monoclinic HfO2, point defect Fe_i, charge +1, spin 3/2, about Ci symmetry, nucleus: Hf with 7 O at 2.08 to 2.26 Å and 1 Fe at 2.48 Å, 2.48 Å from the atom with the most spin, mean of 2 alike
functional: r²SCAN on HSE06 geometries
remark: hardly checked against measurements for such a metal; the isotropic part lacks core polarization
isotropic ¹⁷⁷Hf hyperfine coupling a: -4.97 MHz
axial ¹⁷⁷Hf hyperfine coupling b (A∥ = a + 2b): -0.39 MHz